Crystal; Symmetry; System; Method; Result
Sr5InGe2; I4/mcm; (101) surface, ending in half a plane of In over Sr; r2SCAN; site-projected magnetic moment of the outermost In atoms 0.62 μB
Rh3Te2; Cmcm, #63; -; r2SCAN; formation energy per atom -0.28 eV per atom